HSE06 on r2SCAN+rVV10 geometries predicts that a free-standing (101) film of 8 cation layers cut from polar orthorhombic (Pca21) Hf0.5Zr0.5O2 (polar axis c, Hf and Zr in alternate planes, bare) (remark: not checked against measurements; it may have no barrier to the lower form; only metastable) has a vacuum level at the polarization's positive face minus that at its negative face of -2.26 eV.
r2SCAN+rVV10 gives polar o-HfO2 (011) (bulk Pmn2_1, free-standing slab, 5 cation layers) (indexing cell 3.4 Å × 5.1 Å × 3.8 Å, O-to-NH substitution density of 2 per 43 Å² per side) (remark: not checked against measurements; it may have no barrier to the lower form; sensitive to the arrangement of H; only metastable) a vacuum level at the polarization's positive face minus that at its negative face of -2.17 eV.